- MgCdO2 (R3m), at 8 GPa: PBEsol (remark: doubtful) mean electronic relative permittivity 4.802, long-wavelength refractive index (mean over directions) 2.191
- AgBiSTe (No. 160), same cell size and shape as NaBiSTe: PBEsol (remark: doubtful) mean electronic relative permittivity 18.77, long-wavelength refractive index (mean over directions) 4.333